Computed values

Mg2Cd3S2Se3 [Cm]
functional: PBEsol+D3(BJ)
hole mass (harmonic mean over directions): 0.571 m_e

magnesium lead iodide MgPb2I6 [No. 12]
functional: rVV10
hole mass (harmonic mean over directions): 0.671 m_e
shear modulus (Hill average): 7.16 GPa
Young's modulus (Hill average): 18.84 GPa
Poisson's ratio (Hill average): 0.315

lutetium indium iodide LuInI6 [No. 5], two-dimensional (2D) nanosheet, 2-layer-thick film
functional: mBEEF
remark: doubtful
hole mass (harmonic mean over directions): 0.819 m_e

CsCdBr2Cl [No. 123]
functional: LAK
remark: doubtful
hole mass (harmonic mean over directions): 0.784 m_e

Li2MgZrSe2S2 [P2/m]
functional: HSE
hole mass (harmonic mean over directions): 0.507 m_e

lithium zirconium nitride LiZr2N3 [No. 164]
functional: LDA
remark: doubtful
hole mass (harmonic mean over directions): 0.764 m_e

cesium telluride Cs2Te3 [No. 71]
functional: r²SCAN
hole mass (harmonic mean over directions): 1.409 m_e

K2CdGeSe4 [No. 121]
functional: PBEsol+D3(BJ)
remark: doubtful
hole mass (harmonic mean over directions): 0.915 m_e

vanadium cobalt silicide VCoSi [No. 166]
functional: r²SCAN
remark: doubtful: the gap is so narrow that the bands may be inverted
hole mass (harmonic mean over directions): 1.274 m_e

KGeF2I [P21/m]
functional: GGA-PBEsol
remark: doubtful
hole mass (harmonic mean over directions): 0.455 m_e
Poisson's ratio (Hill average): 0.299
transverse speed of sound in a polycrystal: 1.241 km/s
elastic Debye temperature: 136.9 K

scandium niobium oxide ScNbO4 [No. 63]
functional: r²SCAN
hole mass (harmonic mean over directions): 1.793 m_e
median energy of the optical transitions: 8.095 eV

Bi6SeS5Te3 [No. 8]
functional: rev-vdW-DF2
hole mass (harmonic mean over directions): 0.501 m_e
energy of mixing from Bi2Se2Te and Bi2S2Te in the R3m structure: -1.979 meV/atom

magnesium silver indium selenide MgAgInSe3 [No. 8]
functional: N12
remark: doubtful
hole mass (harmonic mean over directions): 0.859 m_e

Pd2OCl2 [No. 141]
functional: HSE
hole mass (harmonic mean over directions): 1.583 m_e

hafnium platinum sulfide HfPt3S8 [No. 12]
functional: rVV10
remark: doubtful: differences from other cells or methods may come from unequal k-meshes, smearings or other settings
hole mass (harmonic mean over directions): 0.811 m_e

AuGaGeSe4 [No. 5]
functional: r²SCAN
hole mass (harmonic mean over directions): 0.266 m_e

PbSbO2I [No. 11]
functional: GGA-PBEsol
hole mass (harmonic mean over directions): 1.142 m_e
shear modulus (Hill average): 9.69 GPa
Young's modulus (Hill average): 26.52 GPa
Poisson's ratio (Hill average): 0.369
longitudinal speed of sound in a polycrystal: 2.603 km/s

Ba2CaPbTi4O12 [Fmm2]
functional: HISS
hole mass (harmonic mean over directions): 2.207 m_e

InGa5Se5S [No. 8], two-dimensional (2D) nanosheet, 2-layer-thick film
functional: r²SCAN+D3(BJ)
hole mass (harmonic mean over directions): 3.514 m_e

Na2LaSbTe4 [No. 10]
functional: HSEsol
hole mass (harmonic mean over directions): 0.302 m_e
shear modulus (Hill average): 17.52 GPa
Young's modulus (Hill average): 44.18 GPa
Poisson's ratio (Hill average): 0.261
longitudinal speed of sound in a polycrystal: 3.210 km/s
transverse speed of sound in a polycrystal: 1.826 km/s

MgAg2SiTe2S2 [No. 5]
functional: r²SCAN+D4
remark: doubtful
hole mass (harmonic mean over directions): 1.099 m_e

Cu2Al2SeTe3 [No. 8]
functional: GGA-PBEsol
remark: doubtful: the gap is so narrow that the bands may be inverted
hole mass (harmonic mean over directions): 0.461 m_e

cesium zinc tin telluride Cs2ZnSnTe4 [No. 121]
functional: r²SCAN
hole mass (harmonic mean over directions): 0.569 m_e
shear modulus (Hill average): 9.67 GPa
Young's modulus (Hill average): 24.41 GPa
elastic constant C11: 28.27 GPa
elastic constant C12: 10.26 GPa
elastic constant C13: 6.84 GPa

Cd3Hg2STe4 [No. 160]
functional: EV93
hole mass (harmonic mean over directions): 0.111 m_e